SevenNet-0 (machine-learned potential) run on orthorhombic Ca3Zn9In2Ga (Fmm2) finished: GH = 8.91 GPa, E_VRH = 25.23 GPa, highest zone-center phonon frequency of the computed cell = 207.2 cm⁻¹, Poisson's ratio (Hill) = 0.416, polycrystalline longitudinal sound velocity = 3.383 km/s, polycrystalline shear wave velocity = 1.284 km/s
PBEsol run on monoclinic GaAl3As4 (Cm), Ge_Ga center (site 1 of 2), 1 out of 4 (remark: doubtful) finished: total magnetic moment per cell = 0.444 μ_B, maximum spin magnetic moment on a single atom = 0.068 μ_B
HISS+SOC run on CaIr2Sn2 (P4/nmm), (110) surface, 8.7 Å film finished: calculated energy gap = 0.00 eV
LMBJ run on MgCd5S5Se (P3m1), Sb substituting for Se, 1 in 4 (remark: doubtful: the moment doesn't fit the electron count, so bands are partly filled on this k-mesh) finished: calculated largest spacing between adjacent energy levels near the Fermi level = 1.054 eV, calculated energy gap between occupied and unoccupied states = 0.000 eV
TM run on rhombohedral In3Se4 (R-3m), Sr_In center (3-fold site), 1 out of 12 (remark: doubtful) finished: density of electronic states g(E) within roughly 0.4 eV on either side of the Fermi level = 0.186 states/eV per atom
LDA run on Hf3FeRh2 (P4/mmm) (remark: doubtful: it includes the strain energy of another functional's geometry) finished: E_f = -0.72 eV per atom
r2SCAN run on BaHg2 (Imma) finished: cell volume per atom = 31.5 Å^3/atom
r2SCAN run on tetragonal Ge3C2 (I-4m2), neutral V_Ge center (site 1 of 4), supercell size: 50 atoms, chemical potential limit: Ge-rich finished: formation energy = 4.57 eV
PET-MAD-S 1.6 (machine-learned potential) run on PdPtGe (I-4m2) finished: E_f = -0.47 eV per atom
PBEsol run on Cd2InSbO6 (R3), neutral Sb-on-Cd antisite (6-fold site), 30-atom cell, from the pure elements finished: formation energy = 0.85 eV
r2SCAN run on trigonal TaCr3Al2C2 (P3m1), neutral V_C center (next to 3 Cr and 3 Ta), 32-atom supercell finished: density of electronic states g(E) within roughly 0.4 eV on either side of the Fermi level = 0.618 states/eV per atom
MACE-MPA-0+D3(BJ) (machine-learned potential) run on monoclinic TeSe3O8 (Pm) finished: highest zone-center phonon frequency of the computed cell = 841.5 cm⁻¹